Simulation summary

## clean a-Al2O3 slab, C atom (in C5H7O2; bonded to O and 2 C; one of 2 alike) of reacted acetylacetone (enol) (split into C5H7O2 (on Al) and H (on O)), coverage = 0.90/nm2
r2SCAN+rVV10 results
remark: one small patch, and a learned potential made the glass; other products may be lower
d(C–O): 1.28 Å
minimum C–C bond length: 1.39 Å
longest C–C bond length: 1.49 Å
vertical position with respect to the top non-H surface atom prior to adsorption: 2.0 Å

## a-Si3N4 with F and NH after structural rearrangement, one impact of a neutral 25 eV He atom, normal-incidence trajectory, lateral offset 1.77 Å from H (0.7 Å above top) and 1.30 Å from N (at top), T = 0 K, depths from the top host atom (positive into the slab)
r2SCAN molecular dynamics results
remark: one trajectory, not a mean; a learned potential made the glass
lattice kinetic energy of the slab at time 0.4 fs: 0.00 eV
lattice kinetic energy of the slab at time 2.2 fs: 0.00 eV
lattice kinetic energy of the slab at time 4.1 fs: 0.00 eV
lattice kinetic energy of the slab at time 6 fs: 0.02 eV
lattice kinetic energy of the slab at time 8.1 fs: 0.21 eV
lattice kinetic energy of the slab at time 10.3 fs: 0.69 eV

## a-GaZnO (Ga:Zn = 1:5), Zn atom (bonded to 4 O; 3.85 Å from the defect) (the lower in coupling of 2 such) at an O vacancy (charge 0; the missing O was bonded to 4 Zn; nearest metals Zn at 1.3 Å, Zn at 1.7 Å, Zn at 1.8 Å, Zn at 2.9 Å and Zn at 3.5 Å)
HSE06 on r2SCAN geometries results
remark: such values missed their lab check; a learned potential made the glass
⁶⁷Zn quadrupolar coupling constant C_Q: 19.5 MHz

## 4H-SiC (P6_3mc), defect pair of a C-on-Si antisite defect and a B-on-Si substitution, 4H polytype, charge +1, on the Si site with 4 C at 1.88 to 1.89 Å, atom: C with 4 C at 1.50 to 1.86 Å, part of the defect
PBEsol ΔSCF on r2SCAN geometries results
remark: such values missed their lab check
C 1s core-level shift with respect to the site-averaged pristine bulk value: 3.75 eV

## monoclinic HfO2 (P21/c), Al on Hf's site next to Al on Hf's site, net spin 1 μB at charge -1 and 0 μB at charge -2, in a metastable form at charge -2
HISS results
remark: one charge is never the lowest (negative U); one vibration describes it poorly; such values missed their lab check
mean number of phonons emitted (Huang–Rhys factor) on relaxing in charge state -1 from the charge -2 geometry: 33
ħω_eff, charge state q = -1, along the -1/-2 configuration coordinate: 42 meV
mean number of phonons emitted (Huang–Rhys factor) on relaxing in charge state -2 from the charge -1 geometry: 39
ħω_eff, charge state q = -2, along the -1/-2 configuration coordinate: 51 meV
full width at half maximum of the emission band at 0 K for electron capture at charge -1: 0.50 eV

## gaseous BMe2(AsH3), name: (arsine)dimethylboron
binary-encounter-Bethe (BEB) theory on G0W0 levels//ωB97X-D3(BJ) results
remark: this method missed its lab check
maximum total electron ionization cross section σ_max: 15.1 Å²

## solid Pd(C11H5F6N2)(acac) (C11H5F6N2 has SMILES FC(F)(F)c1cc(C(F)(F)F)c(-c2ccccn2)[n-]1), molecular crystal in the P-1 structure, primitive cell of 2 formula units
r2SCAN+rVV10//rev-vdW-DF2 results
remark: the same calculation in rev-vdW-DF2 missed its lab check on differences between like compounds; melting and decomposition are ignored
log₁₀[p_vap(25 °C)/Pa]: -10.5
log₁₀[p_vap(150 °C)/Pa]: -2.1
log₁₀[p_vap(200 °C)/Pa]: -0.1
log₁₀[p_vap(250 °C)/Pa]: 1.6
subl. temp. (VP = 1 mmHg): 541 K

## Zn2SnO4 (P4122) containing 7.7×10²⁰ cm⁻³ substitutional Ga on Zn sites (3.12% site fraction), neutral dopants in a periodic supercell, site with 6 O neighbours, lattice fixed at the undoped host's r2SCAN values, site symmetry 2
DFT-r2SCAN results
remark: the same calculation in HSE06 missed its lab check; another form is close in energy, and other methods may prefer it
spin-orbit correction to the optical effective mass m*_opt in a rigid-band model of the pristine host at equal electron density: 0.0 %

## bare Ru(0001), band of the symmetric W-F stretch of F bonded to Ru and W (one mode per cell) at the reacting site after the step WF5* → WF4* + F* (earlier: WF6 dissociates at its bond to F), 1.0 nm² cell
r2SCAN+rVV10 results
remark: not checked against measurements; the product may have lower forms
IR intensity per cell with the field normal to the surface: 1.3 km/mol

## reaction Al(Me-amd)I2* → Al(Me-amd)I* + I* on Al/Cu-terminated η2-CuAl(001) (axes b < c < a), Me-amd: N,N'-dimethylacetamidinate
r2SCAN+rVV10//rev-vdW-DF2 results
remark: the same calculation in rev-vdW-DF2 missed its lab check
forward activation barrier from the adsorbed reactant: 0.14 eV
E_a,app (from the gas-phase reactant): -2.61 eV

## a single Fe adatom at a B step (with a triangular microfacet) of Ti(0001)
DFT-PBEsol results
remark: the same calculation in r2SCAN+rVV10 missed its lab check on barriers; the adatom is metastable, as it's lower once it enters or rearranges the surface; functionals disagree on its spin
upper-terrace diffusion barrier (hopping): 0.250 eV
activation energy for hopping down over the step edge, starting at the upper edge: 1.271 eV
ΔE_ES for the hopping mechanism, E_TS(descent) − E_TS(terrace): 1.007 eV
E_ex for descent of the step (from the upper edge): 0.219 eV
ES barrier for descent by exchange, E_saddle(step) − E_saddle(terrace): -0.045 eV

## indium phosphide InP, Ru-on-In substitution, lowest-energy structure taken separately for each charge
DFT-HSE06 results
defect relaxation volume for q = 0: -17.4 Å^3
lower bound over defect orientations of the formation energy change per unit tensile biaxial strain in the (001) plane, defect charge 0: 35 meV/%
biaxial strain coefficient of the defect formation energy ((001) plane, tensile positive), highest value over all orientations, charge state 0: 87 meV/%
strain derivative of the defect formation energy for uniaxial stress along [110] (tensile strain positive), charge state 0, minimum over defect orientations: -13 meV/%
rate of change of the formation energy with uniaxial-stress tensile strain along [110], q = 0, highest value over orientations: 48 meV/%